Calculations on F on O's site next to N on O's site in HfO2 (space group Pca21) (in its lowest form at each charge) with HSE06 (remark: not checked against measurements) yield a trace of the relaxation volume tensor for q = -2, E$_F$ at the VBM of 8.0 Å^3, a trace of the relaxation volume tensor for q = -2, E$_F$ at the CBM of 5.2 Å^3, a dΔE_f/dε for (001) in-plane biaxial strain (positive in tension), q = -2, ε$_F$ = 0 at the VBM of -53 meV/% and a strain coefficient of the formation energy for uniaxial stress along [100], tension positive, charge state q = -2, E$_F$ = VBM of 9 meV/%.

Calculations on a K$_{i}$ center in germanium (Ge) (in the lowest form on its migration path) with r2SCAN (remark: this method missed its lab check) yield a trace of the relaxation volume tensor for q = +1, E$_F$ at the VBM of 32.6 Å^3 and a trace of the relaxation volume tensor for q = +1, E$_F$ at the CBM of 40.1 Å^3.

Calculations on an Al$_{Si}$ center in β-silicon nitride (in its lowest form at each charge) with HSE06 (remark: not checked against measurements) yield a relaxation volume of the defect with charge 0 of 5.0 Å^3.

Calculations on a Sn$_{Rh}$ center in rhodium (Rh) with PBEsol (remark: this method missed its lab check) yield a trace of the relaxation volume tensor of 5.4 Å^3, a strain derivative of the formation energy under tensile biaxial strain in the (111) plane of -146 meV/% and a strain coefficient of the formation energy for uniaxial stress along [100], tension positive of -39 meV/%.

With r2SCAN, we obtain for a Mo$_{Si}$ center in 4H-silicon carbide (in its lowest form at each charge) (remark: not checked against measurements) a trace of the relaxation volume tensor for q = +1, E$_F$ at the VBM of 6.1 Å^3, a trace of the relaxation volume tensor for q = +1, E$_F$ at the CBM of 6.5 Å^3, a dΔE_f/dε for (001) in-plane biaxial strain (positive in tension), q = +1, ε$_F$ = 0 at the VBM of -230 meV/%, a strain sensitivity of the defect formation energy under [100] uniaxial tensile stress, signed minimum over orientations (q = +1, Fermi level at VBM) of -98 meV/% and a formation energy change per unit tensile strain under [100] uniaxial stress, highest value over orientations, q = +1, E$_F$ at the valence band maximum of -79 meV/%.

Calculations on a N$_{i}$ center in ordered Hf$_{0.5}$Zr$_{0.5}$O$_2$ (space group Pc, #7) (an ordered alloy, in its lowest form at each charge) with r2SCAN (remark: not checked against measurements) yield a trace of the relaxation volume tensor for q = -1, E$_F$ at the VBM of 5.1 Å^3, a trace of the relaxation volume tensor for q = -1, E$_F$ at the CBM of 3.0 Å^3, a dΔE_f/dε for (001) in-plane biaxial strain (positive in tension), q = -1, ε$_F$ = 0 at the VBM of -40 meV/% and a strain coefficient of the formation energy for uniaxial stress along [100], tension positive, charge state q = -1, E$_F$ = VBM of -1 meV/%.

Calculations on Te on O's site in beta-Ga2O3 (space group C2/m) (in its lowest form at each charge) with HSE06 (remark: not checked against measurements) yield a relaxation volume of the defect with charge 0 of 23.5 Å^3, a strain derivative of the formation energy in charge state 0 under tensile biaxial strain in the (001) plane of -269 meV/% and a dE_f/dε (uniaxial stress ∥ [100], tensile ε > 0, q = 0) of -55 meV/%.

Calculations on a C$_{Si}$ center in titanium disilicide (TiSi$_2$) (space group Fddd, #70) (with a the shortest axis and c the longest) with r2SCAN (remark: another form has nearly the same energy) yield an Ω$_{rel}$ (supercell size: 192 sites) of -6.8 Å^3, a nearest defect atom–Si distance of 2.08 angstrom, an off-center displacement of the C defect atom of 0.42 angstrom and a net atomic charge of the C defect atom from Bader analysis of -1.51 e.

Calculations on a Ni$_{Si}$ center in sinoite (disilicon dinitride oxide) (in its lowest form at each charge) with HSE06 (remark: the spin is unsure; not checked against measurements) yield a relaxation volume of the defect with charge 0 of 7.0 Å^3.

Calculations on a V$_{Al}$ center in α-alumina (space group R-3c, #167) (in its lowest form at each charge) with r2SCAN (remark: not checked against measurements) yield a trace of the relaxation volume tensor for q = -1, E$_F$ at the VBM of 3.4 Å^3 and a trace of the relaxation volume tensor for q = -1, E$_F$ at the CBM of -4.6 Å^3.

With r2SCAN, we obtain for F on O's site next to interstitial H in cubic Y2O3 (space group Ia-3) (in its lowest form at each charge) (remark: not checked against measurements) a relaxation volume of the defect with charge 0 of 3.8 Å^3, a lower bound over defect orientations of the formation energy change per unit tensile biaxial strain in the (001) plane, defect charge 0 of -41 meV/%, an upper bound over defect orientations of the formation energy change per unit tensile biaxial strain in the (001) plane, defect charge 0 of -27 meV/%, a strain derivative of the defect formation energy for uniaxial stress along [110] (tensile strain positive), charge state 0, minimum over defect orientations of -25 meV/% and a strain sensitivity of the defect formation energy under [110] uniaxial tensile stress, signed maximum over orientations (q = 0) of -5 meV/%.

With r2SCAN, we obtain for chlorine replacing iridium in cubic AlIr (space group Pm-3m) an Ω$_{rel}$ (supercell size: 216 sites) of 7.4 Å^3, a nearest defect atom–Al distance of 2.38 angstrom, an off-center displacement of the Cl defect atom of 0.65 angstrom and a net atomic charge of the Cl defect atom from Bader analysis of -1.11 e.